Computed values

Crystal & Symmetry & Case & Theory & Computed VBM–CBM gap [eV] \\
\hline
orthorhombic CdZn$_{4}$SSe$_{4}$ & Imm2, No. 44 & strained +3.6% in shear between [001] and [100] & r²SCAN & 1.66 \\